Compound	Symmetry	Case	Functional	Remark	Result
the aqueous cleavage of the Ga-As bond of Ga(OH)2(H2O)-AsH2 (a cluster model of GaAs) by OH⁻	-	no further explicit waters, etchant at 1 mol/L, hydrolysis	LC-ωPBE-D3(BJ)/SMD//B3LYP-D4	this method missed its lab check; the metal has fewer neighbors than in many solids, so may react far more easily than its film; the metal may hold too few waters; with so few waters the barrier may be far off; ωB97M-V's barriers on metals are below measured ones	common logarithm of the transition-state theory (TST) rate per bond per second in 1 molar etchant at 25 °C -5.1
the gas-phase ligand exchange MoH2(EtCp)2 + SiH3N(CH3)2 → MoH(N(CH3)2)(EtCp)2 + SiH4	-	-	PW6B95-D3(BJ)//ωB97X-D3(BJ)	not checked against measurements; part of the path wasn't followed, so the barrier may be higher	Δ‡H at 298 K (singlet PES, referenced to separated reactants) 198.5 kJ mol⁻¹
4H-carborundum	-	S at the C position adjacent to interstitial O (S_C–O_i), 4H polytype, charge +1, spin 1/2, on the quasi-cubic site of C, about C1 symmetry, nucleus: Si with 4 C at 1.81 to 1.89 Å, 1.81 Å from the atom with the most spin	PBEsol on HSE06 geometries	this charge is never the stable one; the isotropic part lacks core polarization	²⁹Si Fermi contact term 21.3 MHz; ²⁹Si dipolar hyperfine coupling T (A∥ = a_iso + 2T) -1.03 MHz
bare Cu(111)	-	surface Cu atom (bonded to 9 Cu, and to O of the adsorbate; 0.1 Å above the adsorbate-free surface's top heavy atom; one of 3 alike) beside intact adsorbed Ti(OiPr)4, coverage 0.67 per nm²	r2SCAN+rVV10	-	min. Cu-Cu bond distance 2.53 Å; longest Cu-Cu bond distance 2.57 Å; surface–adsorbate Cu–O bond length 2.22 Å
a Si dangling bond (backed by two C and one N) with P in place of the Si near the interface of nitrided SiO2 on 4H-SiC(11-20)	-	0.7 Å into the 4H-SiC from interface 1	HISS	one site in one model; one charge is only metastable; the same calculation in HSE06 missed its lab check	(+2/+1) charge transition level above the VBM of 4H-SiC -0.18 eV; (0/-1) charge transition level above the VBM of 4H-SiC 4.63 eV; (0/-2) charge transition level above the VBM of 4H-SiC 4.38 eV; (-1/-2) charge transition level above the VBM of 4H-SiC 4.13 eV
tungsten silicide (WSi2)	I4/mmm, #139	interstitial Pd (Pd_i)	optB86b-vdW on r2SCAN geometries	not checked against measurements; may not be converged with the cell's size	heat of solution of Pd from bulk palladium 4.04 eV
α-cristobalite SiO2(101) with 4.9 single Si-OH groups per nm²	-	reaction O-SiMe3* + Ta(NMe2)5 → O-Ta(NMe2)4* + SiMe3(NMe2) (inhibitor's displacement; following O-H* + SiMe3(NMe2) → O-SiMe3* + HNMe2; the grafted Si is bonded to one O of the surface), 1.63 nm² supercell	r2SCAN+rVV10	the saddle covers only part of the step	transition-state interatomic distance of the Ta–O bond made in the reaction 5.30 Å; transition-state interatomic distance of the Si–N bond made in the reaction 1.95 Å; transition-state interatomic distance of the Si–O bond broken in the reaction 2.79 Å; transition-state interatomic distance of the Ta–N bond broken in the reaction 2.29 Å; lower bound on ν‡ (imaginary mode, absolute value) 36 cm-1
a free-standing (001) film of 6 cation layers cut from brookite (Pbca) TiO2	-	indexed on a 9.2 × 5.4 × 5.1 Å cell, with 1 × (3 O replaced by 2 N) on each face per 50 Å² cell	PBEsol on r2SCAN+rVV10 geometries	not checked against measurements; these methods wrongly put other TiO2 phases below rutile	energy relative to the bulk rutile (P42/mnm) phase and free NH3 and H2O at 0 K 557.9 meV per cation; bulk transformation energy from rutile (P42/mnm) to the polymorph from which the slab was cut -41.9 meV per cation
hydroxylated β-Ga2O3(010), with 5.8 terminal OH and 5.8 bridging OH per nm²	-	N atom (in C6H18N3Ti; bonded to 2 C and Ti, and to Ga of the surface) of the adsorbed product of the step O-H* + Ti(NMe2)4 → O-Ti(NMe2)3* + HNMe2, coverage 0.73 per nm²	r2SCAN+rVV10	the product may have lower forms	smallest bonded N–C distance 1.46 Å; maximum N–C bond length 1.47 Å; interatomic distance between bonded N and Ti atoms 2.16 Å; distance from adsorbate N to the bonded surface Ga atom 2.08 Å; vertical position with respect to the top non-H surface atom prior to adsorption 0.3 Å
the reaction Al(N(CH3)2)3* + NiCl2* → Al(N(CH3)2)3Cl* + NiCl* on Al-terminated Ni2Al3(10-11)	-	-	optB88-vdW//rev-vdW-DF2	the same calculation in rev-vdW-DF2 missed its lab check	activation energy Ea (reference: reactants adsorbed separately) 1.17 eV
W2C	P-31m	dissolved Ge, rich limits set by the pure elements or spontaneous vacancies, ignoring other compounds	r²SCAN	not checked against measurements	Q_int (equilibrium, W-rich, from the most stable site) 3.06 eV; Q_int (equilibrium, C-rich, from the most stable site) 3.10 eV
reactant complex (RC) for the ligand-exchange reaction SnCl2 + SiH2Cl2 → SnHCl + SiHCl3 in the gas phase	-	S = 0	ωB97M-V//ωB97X-D3(BJ)	not checked against measurements	H_rel (298 K, separated reactants as zero) -28.4 kJ mol⁻¹
regular Si atom (as a self-trapping site) near the interface of La-doped HfO2/SiO2 on Si(001)	-	lower Si(001)/a-SiO2 interface (interface 4), 2.0 Å into the a-SiO2, site bonded to 4 O	r²SCAN	one site in one model; shallow levels aren't counted	charge state of lowest formation energy over the whole Si band gap 0.00 e
uncovered (111) face of aluminum	-	band of the C-H stretch of CH3 bonded to N (mixed with the antisymmetric C-H stretch of CH3 bonded to N; the higher in wavenumber of 2 such; 2 modes per cell) at the reacting site after the step SiMe3(NMe2) → SiMe3* + NMe2*, 1.1 nm² surface cell	r2SCAN+rVV10	such values missed their lab check in r2SCAN+rVV10; the product may have lower forms	minimum harmonic wavenumber among the band's modes 2963 cm-1; ω_harm (highest mode of the band) 2969 cm-1
antipolar orthorhombic (Pbca) ZrO2 with S on 3.12% of the anion sites	-	fully relaxed Zr32O62S2 supercell	r2SCAN+rVV10	not checked against measurements	ΔE relative to the polar Pca2_1 phase -20.7 meV per formula unit
W(110)/amorphous SiO2/W(110) with an excess of 1.8 O atoms nm⁻²	-	O atom (bonded to 1 Si at 1.60 Å and 1 Al at 1.72 Å with an angle of 123°; bonded to the added Al; 4.2 Å into the amorphous SiO2 from the electrode's outer plane) at Al on Si's site (3.0 Å into the amorphous SiO2 from the electrode's outer plane) in a stack	LAK ΔSCF on r2SCAN geometries	atoms' shifts narrowly missed their lab check; one small model of the interface; the stack has a lower, rebuilt form; includes a wider rearrangement of the stack	ΔBE (O 1s, same atom, with defect minus without) -1.45 eV
gaseous Re(OH)4	-	name: tetrahydroxorhenium	binary-encounter-Bethe (BEB) theory on Hartree-Fock orbitals with an ωB97M-V threshold	not checked against measurements; its ionization threshold is unsure	total ionization cross section at an incident electron energy of 10 eV 0.0768 Å²; total ionization cross section at an incident electron energy of 12 eV 0.288 Å²
HfSiO4	I41/amd	Si on Hf's site next to Ti on Hf's site, charge +1, spin 1/2, about C1 symmetry, nucleus: Si with 4 O at 1.56 to 1.68 Å, 1.68 Å from the atom with the most spin	r2SCAN on HSE06 geometries	-	Voronoi atomic spin population ρ -0.014 electrons
amorphous InGaZnO4 bearing 6.9 OH groups per square nanometer	-	N atom (bonded to 2 C and Hf; one of 2 alike) of intact adsorbed HfCp(NMe2)3, adsorbed at a surface density of 0.86 × 10¹⁴ per cm²	HSE06 ΔSCF on r2SCAN+rVV10 geometries	not checked against measurements; one small patch, and a learned potential made the glass; the surface is metastable, as it has a lower form	core-level N 1s binding-energy shift relative to N bonded to 2 C and Hf in gaseous HfCp(NMe2)3, a mean over 3 such atoms -0.25 eV
polar orthorhombic (Pca21) ZrO2 with Ba on 6.25% of the cation sites and compensating vacancies on 3.12% of the O sites	-	εxx = εyy = 0% referred to the polar phase's (001) plane, this phase's own lowest-energy orientation, one SQS realization, Zr30Ba2O62	PBEsol	not checked against measurements	relative energy with respect to the ferroelectric Pca2_1 film 0.0 meV per formula unit
rhombohedral barium metatitanate	-	As at the O position (As_O)	HSE06	not checked against measurements	max. stable charge state q 7 e
amorphous oxide with a metal composition of In:Ga:Zn = 2:1:2	-	O atom (bonded to 1 In, 1 Ga and 2 Zn; 2.95 Å from the defect) at an O vacancy holding one H (charge -1; as H on metal; the missing O was bonded to 2 In and 1 Ga; nearest metals Ga at 1.6 Å, In at 1.6 Å, In at 2.8 Å, Ga at 3.2 Å and Zn at 3.5 Å)	HSE06 on r2SCAN geometries	such values missed their lab check; a learned potential made the glass; it may ionize in a larger cell; metals trap two of the electrons, and in HSE06 such forms are almost never as stable as charge +1	¹⁷O QCC (C_Q) 3.70 MHz
pristine GaN (10-10) facet	-	surface Ga atom (bonded to 3 N, and to N of the adsorbate; level with the adsorbate-free surface's top heavy atom; Ga-N 1.92 to 1.96 Å, Ga-adsorbate N 1.96 Å) beside intact adsorbed Sn(NMe2)4, adsorbed at a surface density of 1.01 × 10¹⁴ per cm²	HSE06 ΔSCF on r2SCAN+rVV10 geometries	its lab check passed, but had no case like this; its calibration, in a metal, may not carry over	BE(Ga 2p3/2) relative to E_vac of the surface prior to adsorption (single-line experimental calibration) 1121.97 eV
Ga-Zn-O in the amorphous phase (Ga:Zn at. ratio 1:1)	-	H atom (neighbours Ga at 1.65 Å (which has 3 O), Zn at 2.05 Å (3 O), Zn at 2.11 Å (3 O); nearest O at 2.82 and 2.90 Å) at an O vacancy holding two H (charge +2; as one H on metal and a hydroxyl; the missing O was bonded to 1 Ga and 2 Zn; nearest metals Ga at 1.7 Å, Zn at 2.1 Å, Zn at 2.1 Å, Zn at 2.9 Å and Zn at 3.8 Å)	r²SCAN	such values missed their lab check, which had only other elements; a learned potential made the glass	²H quadrupole coupling constant C_Q 0.055 MHz; quadrupole asymmetry parameter η 0.49